Simulation summary

Compound	Space group	Case	Functional	Remark	Result
bare Ru(0001)	-	reaction HBpin → C6H12BO2* + H* (by C-H scission; HBpin = pinacolborane), 1.01 nm² cell, gas at 10 Pa	transition-state theory on optB88-vdW//r2SCAN+rVV10	r2SCAN+rVV10 missed its lab check on sticking probabilities; other bonds change too; with estimated vibrations	log10(net TOF / s⁻¹) at 150 °C, without competing reactions 4.4; log10(net TOF / s⁻¹) at 250 °C, without competing reactions 4.3; log10(net TOF / s⁻¹) at 350 °C, without competing reactions 4.3; log10(net TOF / s⁻¹) at 450 °C, without competing reactions 4.2
individual Ni adatom on the (100) face of nickel	-	-	RPBE	the same calculation in r2SCAN+rVV10 missed its lab check on metal adatoms	adsorption energy relative to the free atom (negative = bound) -3.522 eV
gaseous SiBrI2	-	name: bromodiiodosilyl radical	ωB97X-D3(BJ)	-	net atomic charge of silicon in the Hirshfeld scheme 0.17 e; net atomic charge of bromine in the Hirshfeld scheme -0.08 e; net charge on each I atom from Hirshfeld population analysis -0.04 e; Hirshfeld ρs(Si) 0.58; Hirshfeld ρs(Br) 0.12; integrated spin density on each I atom (Hirshfeld partitioning) 0.15
bare AlN(10-10) surface	-	surface N atom (bonded to 3 Al, and to Al of the adsorbate; level with the adsorbate-free surface's top heavy atom; one of 2 alike) beside reacted AlCl3 (split into AlCl2 (on Al and N) and Cl (on Al)), θ = 1.08 nm⁻²	r2SCAN ΔSCF on r2SCAN+rVV10 geometries	its lab check passed, but had no case like this; other products may be lower	binding energy Eb of the nitrogen 1s level with respect to the vacuum level of the surface without adsorbates (calibrated to one measured line) 401.47 eV; N 1s relative binding energy (substrate line set to zero) 0.36 eV; initial-state component of the N 1s binding energy shift with respect to the substrate line 0.20 eV; N 1s final-state shift vs. the substrate line 0.16 eV
5-cation-layer free-standing R3 HfO2(111) slab	-	indexed on a 5.1 × 5.1 × 5.1 Å cell, with 2 H2O taken up on each face per 44 Å² cell, faces named by its polarization as cut	one-shot HSE06 on r2SCAN+rVV10 orbitals and geometries	not checked against measurements; the film left that phase as it relaxed, and what it became depends on the search; sensitive to the arrangement of H; the k-mesh can miss a band edge	ionisation energy of the positively polarised face 7.60 eV; IE of the P⁻ face 7.60 eV; EA (positive polar face) 1.27 eV; EA (negative polar face) 1.27 eV; theoretical band-gap energy (counting any surface states) 6.33 eV
wurtzite gallium nitride	-	Ga_{N} defect, spin state with total moment 3 μB for defect charge +1 and 2 μB for defect charge 0	r2SCAN	such values missed their lab check	spectral width of the emission at T = 0 K (h⁺ capture, initial q = 0) 0.37 eV
SiCl3CH3* → CH3* + SiCl3* step on the Si-terminated PtSi(011) surface, indexed with b < a < c	-	-	harmonic transition-state theory on optB88-vdW//rev-vdW-DF2	the same calculation in rev-vdW-DF2 missed its lab check on barriers	decadic logarithm of the forward rate coefficient in s⁻¹ at 200 °C -5.9; decadic logarithm of the forward rate coefficient in s⁻¹ at 300 °C -2.8; decadic logarithm of the forward rate coefficient in s⁻¹ at 400 °C -0.5; log10(k_rev/s⁻¹) at 300 °C, per site at unit coverages -13.2; log10 of the reactive sticking coefficient at 300 °C -14.6
Zn in place of one Sc atom 2.6 Å below the Al/Sc-terminated Al3Sc(111) surface	-	-	r2SCAN+rVV10 on rescaled rev-vdW-DF2 geometries	the same calculation in rev-vdW-DF2 missed its lab check on pure metals	formation energy of substitutional Zn on the Sc site (referenced to the elemental solids) 2.46 eV; seg. energy (ref. like site at depth 4.9 Å, negative favors this site) -0.53 eV
amorphous In-Ga-Zn-O (In:Ga:Zn = 2:1:1)	-	O atom (bonded to 1 In, 1 Ga and 2 Zn at 1.83 to 2.19 Å), defect-free, melt-quenched sample 4	r2SCAN	such values missed their lab check; a learned potential made the glass	C_Q(¹⁷O) -0.92 MHz; asymmetry ηQ of the quadrupole coupling tensor 0.86
the first transition state in the aqueous cleavage of the Si-N bond of Si(NHSiH3)3-NH2 (a cluster model of silicon nitride) by two HF	-	3 further explicit waters, etchant at 1 mol/L, its parts already together, associative path; at this point: Si-F forms	ωB97M-V/SMD//B3LYP-D4	-	WBI(Si–N_leaving) 0.53; IAO-derived charge of the silicon center 1.74 e; IAO charge q(N) of the leaving atom -0.77 e; Wiberg index for the partially formed Si-F bond 0.16
interfacial Co in the Ir(111)/N-TiN(111) coincidence interface (N-terminated TiN)	-	most stable solute position, Γ = 1/1.02 atoms/nm², 16:13 interface supercell, twisted by 13.9°, TiN lattice strained 0.8% and 0.8%	r2SCAN	an idealized interface, with no sites tried inside the TiN	shortest Co-N distance from the solute 2.27 Å; shortest Co-Ir distance from the solute 2.51 Å; shortest Co-Ti distance from the solute 2.91 Å; Co solute charge from Bader analysis 0.72 e; Hirshfeld-projected local moment on the Co impurity atom 1.98 Bohr magnetons; volume of the Voronoi polyhedron around the Co solute 13.7 Å³
wurtzite AlN alloyed with In at 8.33% of the cation sites	-	(0001)-oriented film at 0% biaxial strain, single Al44In4N48 special quasirandom structure	r2SCAN+rVV10	-	cell volume divided by the number of cation sites 21.48 Å³; lattice parameter ratio c/a 1.605; mean internal coordinate u 0.3812; mean in-plane stress (tensile positive) 0.0 GPa
HiPr-amd adsorbed on Co/Si-terminated CoSi(100)	-	HiPr-amd: N,N'-diisopropylacetamidine	rev-vdW-DF2	this method missed its lab check	adsorption energy, with more negative values meaning stronger binding -1.94 eV; formation energy referenced to gas-phase CH4, NH3 and H2 4.75 eV
β-Si3N4(0001) surface with 6.0 NH2 and 6.0 NH groups per nm²	-	C atom (in C4H12NSi; bonded to 3 H and C; one of 3 alike) of the adsorbed product of the step N-H* + SiH2(NHtBu)2 → N-SiH2(NHtBu)* + tBuNH2, θ = 0.67 nm⁻²	PBEsol ΔSCF on r2SCAN+rVV10 geometries	not checked against measurements; the product may have lower forms	core-level C 1s binding-energy shift (relative to C bonded to 3 H and C in gaseous SiH2(NHtBu)2) -0.88 eV
WHCp2 adsorbed on W(110)	-	-	r2SCAN+rVV10//rev-vdW-DF2	the same calculation in rev-vdW-DF2 missed its lab check	ΔEf (vs. W(s), CH4(g), H2(g)) 8.69 eV
gas-phase dissociative ionization e⁻ + MoCl(NMe2) → MoCl⁺ + NMe2 + 2 e⁻	-	-	r2SCAN-D4//ωB97X-D3(BJ)	not checked against measurements	reaction threshold energy from thermochemistry at 0 K 11.21 eV
(100) facet of AgCl	-	reaction Ag* + Cl* → Ag vacancy + AgCl(g) at a top Ag atom (originally bonded to 4 Cl), in-plane supercell area: 1.81 nm2	r2SCAN+rVV10	not checked against measurements; the whole slab distorted, so it may not be the real surface	desorption energy (E_des) of the etch product 3.09 eV
initially bare Ir(111), after adsorbing 7.9 I per nm²	-	reaction HI(g) → I(surface) + 1/2 H2(g), 0.76 nm² cell	rev-vdW-DF2//r2SCAN+rVV10	r2SCAN+rVV10 missed its lab check	average ΔE of reaction over the coverage range from zero to the present coverage -1.28 eV
unsupported (01-12) slab of corundum-type α-Al2O3 (space group R-3c) containing 3 cation layers	-	orientation given in the axes of a 4.8 × 4.8 × 13.0 Å cell, both faces clean	r2SCAN+rVV10	not checked against measurements	⟨dM–O⟩ for μ_3-O at the lower-E_vac surface 1.84 Å; mean net Bader charge of O with 3 nearest-neighbor cations at the face with the lower E_vac -1.65 e; ⟨dM–O⟩ for μ_4-O at the lower-E_vac surface 1.93 Å; mean net Bader charge of O with 4 nearest-neighbor cations at the face with the lower E_vac -1.68 e
the reaction HF* → F* + H* on Al-terminated γ-TiAl(110)	-	-	RPBE//rev-vdW-DF2	not checked against measurements	reaction energy with each species adsorbed separately -1.44 eV
Si-terminated HfSi(210) (unit cell with b < c < a) with an adsorbed layer of SiH3	-	periodic surface cell of 1.07 square nanometres	rev-vdW-DF2	-	work function at an adsorbate density of 6.5 nm⁻² 4.77 eV; average Bader charge per adsorbate at a coverage of 6.5 nm⁻² -0.34 e; work function at an adsorbate density of 8.4 nm⁻² 4.76 eV; average Bader charge per adsorbate at a coverage of 8.4 nm⁻² -0.27 e
the aqueous equilibrium [WO3(OH)]⁻ + C2H5NO2 ⇌ [WO2(C2H4NO2)(OH)2]⁻	-	ligand, in any protonation state: glycinate	ωB97M-V/SMD//B3LYP-D4 with no outer waters	not checked against measurements, and ωB97M-V/SMD's mean absolute error on binding constants is 8.1 log units	common logarithm of the reaction equilibrium constant at 25 °C 3.3; ΔG° of reaction at 25 °C -18.9 kJ/mol
amorphous In-Ga-Zn-O (In:Ga:Zn = 3:1:1)	-	O atom (bonded to 3 In and 1 Ga at 1.88 to 2.47 Å), defect-free, melt-quenched sample 1	LAK on r2SCAN geometries	such values missed their lab check; a learned potential made the glass	C_Q(¹⁷O) 2.94 MHz
diffusion of the Co vacancy along the coincidence interface of B20 CoSi(001) with bcc Ta(110)	-	6:15 coincidence cell, rotation angle 1°, Ta strained by 2.7% and -3.2%	RPBE	the same calculation in r2SCAN missed its lab check; an idealized interface; not relaxed in its magnetic state; the interface was relaxed in a higher electronic state	migration energy barrier in the [100] direction 2.75 eV; migration energy barrier in the [010] direction 2.75 eV
formation of [B(C2H3O2)(OH)2] and H2O from [B(OH)3] and C2H4O2 in aqueous solution	-	ligand, in any protonation state: acetate	r2SCAN-D4/SMD//B3LYP-D4 with no outer waters	not checked against measurements, and ωB97M-V/SMD's mean absolute error on binding constants is 8.1 log units	common logarithm of the reaction equilibrium constant at 25 °C -5.2
zinc sulfide	P6_3mc	1/3[1-100](0001) slip, glide-set plane	LDA on r2SCAN geometries	not checked against measurements	γus (normal relaxation only) 876 mJ/m²; generalized stacking fault energy (GSFE) at the end of the slip path, relaxed only normal to the fault plane -18.4 mJ/m²
methyl-terminated OSG (SiCOH) with Me/Si ≈ 0.33 (Si30C10O55H30 cell)	-	reaction Si-CH3 + HF → Si-F + CH4 of one molecule with one Si-CH3 bond, lowest located in a site search for this bond type	PBE0-D3(BJ) on r2SCAN+rVV10 geometries	the same calculation in r2SCAN+rVV10 missed its lab check on reaction energies; the glass is a bond-switching model	net reaction energy (zero at infinitely separated molecule and glass, byproduct evolved as free gas, exothermic negative) -1.48 eV
aqueous conversion of [Si(H2SiO4)(H3SiO4)(OH)2]⁻ (tetrahedral, singlet, ligand bound by 2 O, protonated at O ×5) to [Si(H3SiO4)2(OH)3]⁻ (trigonal bipyramidal, singlet, ligand bound by 2 O, protonated at O ×6)	-	balanced by liquid water; ligand, in any protonation state: silicate	ωB97M-V/SMD//B3LYP-D4 with no outer waters	not checked against measurements	standard Gibbs energy difference (products − reactants) at 25 °C 31.9 kJ/mol
fcc copper	-	-	PBEsol + Boltzmann transport with electron-phonon scattering	the same calculation in r2SCAN missed its lab check on Hall coefficients for a constant mean free path	ordinary low-field Hall coefficient RH at 295 K (negative for electrons) -0.389 ×10⁻¹⁰ m³/C; lattice-scattering-limited Hall mobility at 295 K 24 cm²/Vs
HI adsorbed on Al/Rh-terminated RhAl(110)	-	-	rev-vdW-DF2	some starts fell apart, so it may be short-lived	shortest I–Rh bond length between adsorbate and surface 2.72 Å; adsorbate I–H bond length 1.66 Å
Pd on Se's site in free-standing monolayer PdSe2 (pentagonal)	-	-	r2SCAN+rVV10	such values missed their lab check	ε(0/-) − Ev 1.62 eV; Ec − ε(0/-) -0.01 eV; (0/-1) charge transition level relative to the vacuum level -3.99 eV
Si28B6P4O75 model of BPSG with three B and two P for every 14 Si	-	one Ar atom, bottleneck of one supercell, Si7B1O8 ring, centered 1.64 Å from the nearest atom of the pristine host, shortest guest–host distance 2.52 Å for Ar···B	r2SCAN+rVV10	the glass is a bond-switching model	jump length across the barrier 4.6 Å; maximum host-atom displacement between the endpoints of the migration step 1.3 Å; single-hop migration barrier from the shallower site (coarser settings) 0.13 eV; Em of that single hop from its lower-energy site (coarser settings) 1.32 eV